First-principles data

Q: What does r2SCAN give for an In atom (bonded to 5 O; 3.93 Å from the defect) at an O vacancy (charge +2; the missing O was bonded to 1 In, 1 Ga and 2 Zn; nearest metals Ga at 2.2 Å, In at 2.4 Å, Zn at 2.7 Å, Zn at 2.9 Å and Ga at 3.3 Å) in a-InGaZnO4 (cooling rate 270 K/ps) (remark: such values missed their lab check, which had only other elements; a learned potential made the glass)?
A: The ¹¹⁵In quadrupolar coupling constant C_Q is 218 MHz and the asymmetry parameter of the nuclear quadrupole interaction is 0.36.